Simulation summary

La6SnSiC2 (space group Fm-3m) | DFT (PBEsol) | highest zone-center phonon frequency of the computed cell: 400.0 cm^-1 | Poisson's ratio (Voigt–Reuss–Hill average): 0.242 | polycrystalline longitudinal elastic wave velocity vl: 4.403 km s⁻¹ | polycrystalline transverse sound velocity: 2.570 km s⁻¹ | θD^el: 284.2 K
La4Te2Se2H3F (space group Cm, No. 8) | r2SCAN meta-GGA | highest zone-center phonon frequency of the computed cell: 965.6 cm^-1 | ΔH_mix relative to La2TeSeH2 (P-6m2) and La2TeSeF2 (P-6m2): 2.705 meV atom⁻¹
Pb4Sn2S2Te3Se (space group C2, No. 5) | r2SCAN meta-GGA | highest zone-center phonon frequency of the computed cell: 174.1 cm^-1
Co3IrGe4 (space group Pm) | HSE06 hybrid DFT | highest zone-center phonon frequency of the computed cell: 325.2 cm^-1 | ΔH_mix relative to CoGe (Pnma) and IrGe (Pnma): -16.66 meV atom⁻¹ | electronic density of states near the Fermi level (within about 0.4 eV): 0.233 states/eV per atom
BaCdAu2Zn (space group F222, No. 22) | r2SCAN meta-GGA | highest zone-center phonon frequency of the computed cell: 139.6 cm^-1
In2Ga2As3P (space group R3m, No. 160) | DFT (PBEsol) | highest zone-center phonon frequency of the computed cell: 361.0 cm^-1 | ΔH_mix relative to InGaP2 (R-3m) and InGaAs2 (R-3m): 1.964 meV atom⁻¹
ScInCl4Br2 (space group C2, No. 5) | DFT-LDA | highest zone-center phonon frequency of the computed cell: 324.5 cm^-1
Sr4Au4Bi3Sb (space group P-43m) | r2SCAN meta-GGA | highest zone-center phonon frequency of the computed cell: 141.1 cm^-1 | ΔH_mix relative to SrAuBi (F-43m) and SrAuSb (F-43m): 1.314 meV atom⁻¹
B2AsP (space group P-4m2, No. 115) | r2SCAN meta-GGA | highest zone-center phonon frequency of the computed cell: 780.0 cm^-1 | ΔH_mix relative to BP (F-43m) and BAs (F-43m): 15.96 meV atom⁻¹
LuAl3O6 (space group R3, No. 146) | r2SCAN meta-GGA | highest zone-center phonon frequency of the computed cell: 752.0 cm^-1
Al2Si2O7 (space group C2/m, No. 12) | r2SCAN+D3(BJ)-ATM | highest zone-center phonon frequency of the computed cell: 1281 cm^-1
TiRuIrAl (space group F-43m, No. 216) | r2SCAN meta-GGA | highest zone-center phonon frequency of the computed cell: 375.9 cm^-1
Al3GaP2AsSb (space group Pmm2, No. 25) | r2SCAN meta-GGA | highest zone-center phonon frequency of the computed cell: 405.8 cm^-1 | ΔH_mix relative to Ga4P2AsSb (Pmm2) and Al4P2AsSb (Pmm2): 11.94 meV atom⁻¹
KTlPbI4 (space group Cm, No. 8) | N12 | highest zone-center phonon frequency of the computed cell: 96.05 cm^-1
MgZn4Te3Se2 (space group P1) | DFT (PBEsol) | highest zone-center phonon frequency of the computed cell: 283.4 cm^-1 | ΔH_mix relative to MgZn4Se5 (I-4) and MgZn4Te5 (I-4): 18.70 meV atom⁻¹ | hole conductivity effective mass (directional harmonic mean): 0.253 m0
CdHgS2 (space group C2) | r2SCAN+D3(BJ) | highest zone-center phonon frequency of the computed cell: 332.1 cm^-1